orthorhombic As₂TaW [Imm2]
functional: LDA (VWN)
electronic density of states near the Fermi level (within about 0.2 eV): 0.378 states/eV per atom
average electron speed at the Fermi level: 4.748 10⁵ m/s

monoclinic GePbSi₂Sn₄ [Cm], (001) in-plane biaxial strain of +1.5%
functional: r2SCAN
electronic density of states near the Fermi level (within about 0.2 eV): 0.098 states/eV per atom
elastic strain energy: 3.743 meV per atom
mean in-plane stress σ_∥ (positive = tensile): 1.297 GPa